First-principles data

MACE-MPA-0+D3(BJ) (machine-learned potential) run on orthorhombic ordered Zr0.75Hf0.25O2 in Amm2, -1.5% biaxial strain in the (001) plane finished: volume = 11.2 Å³/atom
PBE+U run on tetragonal Ca2CrO3F in P4/nmm finished: volume = 12.9 Å³/atom